hybrid DFT (HSE06) gives FeRuTe4 [P2/m, No. 10] a calculated least direct gap of 1.54 eV.

r²SCAN+U gives AgCrF4 [P21/c, No. 14] a volume of 13.2 Å³/atom.

DFT (r2SCAN) gives ZrV2 [P63/mmc, No. 194] a magnetic moment of 0.34 μB/atom.

DFT (r2SCAN) gives ordered Ga0.8Al0.2As [I-4, No. 82] a volume of 22.8 Å³/atom.

DFT (r2SCAN) predicts that Mg5Ag [Pmmn, No. 59] has a calculated band gap of 0.00 eV.

r²SCAN+rVV10 gives orthorhombic SiP2 [Pbam] a magnetic moment of 0.00 μB/atom.

DFT (r2SCAN) gives MnReO4 [Cm, No. 8] a formation energy of -1.77 eV/atom.

DFT (r2SCAN) predicts that NiOs2Ir2 [I4/mmm] has a density of 20.32 g/cm³, an energy above competing phases of 112 meV/atom, a cohesive energy of 6.93 eV/atom and a states at Fermi level of 0.79 per eV per atom.

DFT (r2SCAN) predicts that CsSiF5 [Pnma] has a calculated least direct gap of 8.23 eV.

DFT-PBE gives NaGd2AsS2 [P-3m1, No. 164] a magnetic moment of 0.00 μB/atom.

DFT (r2SCAN) gives LiMgAlF6 [P2, No. 3] a shear modulus of 63.5 GPa and a Young's modulus of 157 GPa.

DFT (r2SCAN) gives Li5CoN3 [C2/m, No. 12] (no spin) a volume of 8.8 Å³/atom.